Crystal & Symmetry & System & experiment & Theory & Result \\
\hline
LaHTe2 & P21/m & - & - & PBEsol & cell volume per atom 28.8 Å^3/atom \\
CuIn2AsSe2 & I-4m2 & -3% (001) biaxial strain & - & BEEF-vdW & E_strained − E_unstrained 9.794 meV per atom; mean in-plane normal stress in the tension-positive convention -1.932 GPa \\
Y2GaAlC & P4/mmm & - & - & PET-OMat-S (machine-learned potential) & bulk modulus K 88 GPa \\
Sr2F2ClBr & P4mm & - & - & PBEsol & cell volume per atom 20.3 Å^3/atom \\
Cd2MgS2Te & Imm2 & - & - & r2SCAN & enthalpy of formation -0.94 eV/atom \\
zinc-blende BeS & F-43m & - & a = 4.865 Å (sphalerite, 298 K), density 2.36 g/cm³ (ZnS type) & r2SCAN & lattice parameter a 4.869 Å; density 2.364 g/cc; nearest-neighbor distance averaged over all atoms 2.108 Å; shortest S–neighbor distance in the first coordination shell 2.108 Å; distance from S to its farthest first-shell neighbor 2.108 Å \\
ScZrZn & P4/nmm & - & - & PBEsol & enthalpy of formation -0.21 eV/atom \\
Y2TaNbO8 & C2 & - & - & PBEsol & cell volume per atom 12.1 Å^3/atom \\